1. pristine TiN(100), hexafluoroacetylacetone (enol) adsorbed, 1.16 nm² cell: r2SCAN+rVV10 closest O···Ti contact, O of the molecule to Ti of the surface 2.01 Å, closest C···Ti contact, C of the molecule to Ti of the surface 2.32 Å, maximum relative elongation of the molecule's C–O bonds on adsorption 12 %, Bader charge of the adsorbate -1.39 e
2. bare C54-phase TiSi2(001), MoO2Br2 adsorbed, 1.57 nm² cell: r2SCAN+rVV10 (remark: includes a rearrangement of the surface; the slab has a lower form) closest O···Ti contact, O of the molecule to Ti of the surface 1.84 Å, closest Mo···Si contact, Mo of the molecule to Si of the surface 2.46 Å, closest Br···Ti contact, Br of the molecule to Ti of the surface 2.77 Å, maximum relative elongation of the molecule's Mo–O bonds on adsorption 15 %, Bader charge of the adsorbate -2.08 e